Calculated properties

PW91 run on titanium monosilicide in Cmmm, orthorhombic, Ti-site Nb (Nb_Ti), 25% Nb finished: average DOS within approximately ±0.4 eV of the Fermi level = 0.580 states/eV per atom
DFT-PBEsol run on InSc2YN4 in R3m, rhombohedral, neutral antisite Y on the Sc sublattice (Y_Sc) (site 1 of 2), 32-atom cell finished: mean radial displacement of the defect's first coordination shell (positive outward) = 0.062 angstrom, maximum host-atom displacement = 0.071 angstrom
PET-OMat-S+D3(BJ) (machine-learned potential) run on Cd2ZnS2Se in Imm2, (100) surface, 6.1 Å film finished: surface energy = 0.57 J m⁻²
DFT (r2SCAN) run on Al5Mo(10-10) slab in P6322, hexagonal, 8.5 Å film finished: work function Φ = 4.16 eV
PBE+D3(BJ) run on SnVSe4 in P2/m, monoclinic finished: heat of formation = -0.45 eV atom⁻¹
r2SCAN+SOC run on NbP in I41md, neutral Nb vacancy, 36-atom cell, P-rich (remark: doubtful: it includes the strain energy of another functional's geometry) finished: formation energy = 2.49 eV
hybrid DFT (HSE06) run on AlInP2(1 0 0) slab in Pmn21, orthorhombic, 8.0 Å film finished: valence band maximum below the vacuum level = 6.09 eV
DFT-PBEsol run on SrBa4(1 0 0) slab in I4/m, tetragonal, 5.4 Å film finished: average nearest-neighbor distance ⟨dNN⟩ = 4.271 angstrom, film thickness (nucleus to nucleus) = 3.446 angstrom, minimum nearest-neighbour distance = 4.259 angstrom
DFT-PBE run on GaAl3N4 in Pmc21, neutral H interstitial, 32-atom cell, from the pure elements finished: formation energy = 3.22 eV
DFT (LDA) run on orthorhombic platinum silicide(1 0 0) slab in Pnma, orthorhombic, 13.9 Å film (remark: doubtful: it includes the strain energy of another functional's geometry) finished: surface energy = 1.83 J m⁻²
WC run on LiSi2N3, (110) slab, about 9 Å thick (on the ordered crystal's own axes) finished: valence band maximum below the vacuum level = 5.54 eV
PBE+D3(BJ) run on W2MoS6 in Cm, sheet, 2 layers (remark: doubtful) finished: valence band maximum below the vacuum level = 5.33 eV